Calculated properties

formula & system & method & remark & result \\
\hline
bond scission in NH2* yielding NH* + H* on Si-terminated HfSi(210) (axes chosen so that b < c < a) & - & optB88-vdW//rev-vdW-DF2 & not checked against measurements & reaction energy (each species adsorbed separately) -0.49 eV \\
Si0.5Ge0.5(100)-(2×1), with one H on each dimer atom & etch step (*Si)Ge(OH)3 + H2O(g) + H2O(g) → *SiH + Ge(OH)4(g) + H2O(g) (H2O breaking the last Ge-Si back bond, with a second H2O as the proton's relay; once the site has reacted with 2 H2O), at the Ge that starts bonded to O at 1.78, O at 1.79, O at 1.80 and Si at 2.40 Å, whose 2.40 Å bond breaks, 1.22 nm² cell & HSE06-D3(BJ)//r2SCAN+rVV10 with a CCSD(T) cluster correction & not checked against measurements; may include the relief of strain in an etched pit; one random arrangement of the alloy & reaction energy (from the separated reactants to the separated products) 0.00 eV; reaction energy (from the separated reactants to the adsorbed products, before desorption) -0.92 eV; desorption energy of both gaseous products 0.92 eV \\
the reaction EtCpH* → (EtCp)* + H* on Rh(100) & EtCpH: 1-ethylcyclopentadiene & r2SCAN+rVV10//rev-vdW-DF2 & not checked against measurements & reaction energy (each species adsorbed separately) -0.87 eV \\
CH2CHC* dissociation to CHCHC* + H* at the (100) surface of iridium & - & optB88-vdW//rev-vdW-DF2 & not checked against measurements & reaction energy (each species adsorbed separately) -0.14 eV \\
HCOOH* → COOH* + H* on Ru(0001) already carrying 5.9 × 10¹⁴ CH3/cm² & cell cross-section 1.02 nm^2 & rev-vdW-DF2 & not checked against measurements & reaction energy (each species adsorbed separately) -0.82 eV \\
the reaction SiH3Cl* → SiH2Cl* + H* on Si-terminated C54-TiSi2(111) precovered with 5.9 I per nm² & 1.36 nm² cell & r2SCAN+rVV10//rev-vdW-DF2 & not checked against measurements; the surface itself rearranges; the layer has a lower arrangement that the search missed & reaction energy (each species adsorbed separately) 0.09 eV \\
α-cristobalite SiO2(101) surface with 4.9 single silanol groups/nm² & reaction O-Al(NMe2)2* + H2O → O-Al(NMe2)(OH)* + HNMe2 (co-reactant's ligand exchange; following O-H* + Al(NMe2)3 → O-Al(NMe2)2* + HNMe2; the grafted Al is bonded to one O and one OH of the surface), slab area 1.63 nm² per cell & HSE06-D3(BJ)//r2SCAN+rVV10 & not checked against measurements; other bonds change too & reaction energy (from the separated reactants to the separated products) -2.22 eV \\
reaction HfCp2* → Hf(Cp)* + (Cp)* on Hf/N-terminated HfN(100) & - & optB88-vdW//rev-vdW-DF2 & this method puts whole depositions too far uphill & reaction energy (each species adsorbed separately) 0.16 eV \\
step Si2H6* + Br* → SiH3SiH2* + HBr* on Mo(321) with a preadsorbed Br coverage of 6.3 nm⁻² & cell cross-section 1.11 nm^2 & RPBE//rev-vdW-DF2 & not checked against measurements; an adsorbed state may be short-lived; it may split as it lands; the layer rearranges into a higher form than its reference, and a lower one may exist & reaction energy (each species adsorbed separately) 0.57 eV \\
AlN (amorphous) & reaction Al-N + CH3OH → Al-OCH3 + H-N of one molecule with one Al-N bond, one site selected for a low-lying product, d(Al–N) = 1.83 Å, ∠Al–N–Al = 116° and 136° involving this bond, attacked Al with 4 N neighbors, leaving N with 3 Al & r2SCAN on r2SCAN+rVV10 geometries & the same calculation in r2SCAN+rVV10 missed its lab check on reaction energies; a learned potential made the glass; other bonds change too; the search is unsure in glasses with a metal; the molecule falls apart with no barrier & reaction energy (from the free gas and the empty glass, negative if favourable) 1.51 eV \\
reaction Co(iPr-amd)* → Co(CH3CH(CH3)NC(CH2)NCH(CH3)CH3)* + H* on Co/Si-terminated CoSi2(110) & iPr-amd: N,N'-diisopropylacetamidinate & RPBE//rev-vdW-DF2 & this method puts whole depositions too far uphill & reaction energy (each species adsorbed separately) 0.87 eV \\
dissociation of adsorbed SiH3Cl into SiH2Cl* and H* on the Ru/Si-terminated (110) surface of CsCl-type RuSi at a Cl precoverage of 7.2 nm⁻² & cell cross-section 0.97 nm^2 & rev-vdW-DF2 & not checked against measurements; the layer rearranges into a higher form than its reference, and a lower one may exist & reaction energy (each species adsorbed separately) 0.00 eV \\